Simulation summary

| Crystal | Symmetry | Method | Remark | Formation energy [eV/atom] |
|---|---|---|---|---|
| Pb2TiZrO6 | P4mm | WC | doubtful: it includes the strain energy of another functional's geometry | -2.53 |
| ordered Ta₀.₅Nb₀.₅Mo | #123 | LDA | - | -0.17 |
| V₂AlZn₅ | #21 | BLYP | doubtful: it includes the strain energy of another functional's geometry | 0.07 |
| ZrSiC₂ | #156 | GGA-PBEsol | - | 0.00 |